initially bare Al(111), then modified (added F: 21.8 per nm²), recoil ejection of AlF from the surface, kick along the outward normal to the group AlF as a whole with ligands that it shared with its neighbours, which has 3 Al-Al, 5 Al-F and 1 F-Al bonds to the surface and whose Al lies 1.01 Å below the highest atom, 0.83 nm² cell at 0 K; r²SCAN; mean length of the Al-Al bonds anchoring it to the surface, before the kick 2.80 Å; mean aluminum-fluorine bond length to the surface before the kick 1.81 Å; r(F–Al) of the bond to the substrate prior to the kick 1.83 Å; length of the group's internal Al-F bond before the kick 1.81 Å; initial net Bader charge of the group 1.70 e; Bader charge on the kicked Al atom before the kick 2.55 e